formation of SiH3SiH2SiH2* and HCl* from Si3H8* and Cl* on the Si-terminated (011) facet of IrSi (unit cell with b < a < c) by harmonic transition-state theory on RPBE//rev-vdW-DF2 (remark: an adsorbate has partly split; only an estimate, as no saddle converged; further bonds break past the saddle) → log10 of the backward rate constant in s⁻¹ (300 °C, per site at unit coverages) 4.0